Simulation summary

Crystal  Symmetry  Theory  ν of the most intense IR absorption [cm-1]  IR intensity of the strongest mode [km/mol per formula unit]  ΣI_IR/V (all modes) [km/mol per Å³]  Strongest IR peak intensity normalized to the sum of all IR intensities [%]  Maximum zone-center phonon frequency without the nonanalytic correction [cm-1]
OsGe4P4  P1, #1  DFT-r2SCAN  191  208  10.60  12  427
BaPbO2  Cc, #9  DFT-r2SCAN  341  717  38.25  23  454
MgMn(CO3)2  R-3  PBEsol+U  1411  5597  77.10  74  1428
Cs2Li5Zn2Cl11  R3, #146  DFT-r2SCAN  195  1133  7.34  28  477